First-principles data

Ni12Cu2Al13Ge2 (No. 83) | r2SCAN meta-GGA | volume per atom: 12.2 A^3/atom
Cu2InO4 (I41/a) | r2SCAN+U+rVV10 | volume per atom: 10.2 A^3/atom